DFT-r2SCAN predicts that an added Mn atom in a-HfO₂ (charge +2, mean over cells' lowest sites) (remark: this method missed its lab check; a learned potential made the glass) has a nearest-neighbor distance of Mn of 1.97 Å.
DFT-r2SCAN gives interstitial Mn at the perfect screw dislocation in Si (Fd-3m) (Burgers vector 1/2⟨110⟩, line along ⟨110⟩, core structure: glide set, reconstructed with a double period, one defect per 15.4 Å of line) a shortest interatomic distance from Mn in the bulk crystal (charge state +1) of 2.42 Å, a Löwdin atomic charge on Mn in the bulk (q = +1) of 0.80 e and a Hirshfeld magnetic moment of Mn in the bulk in charge state +1 of 3.27 μ_B.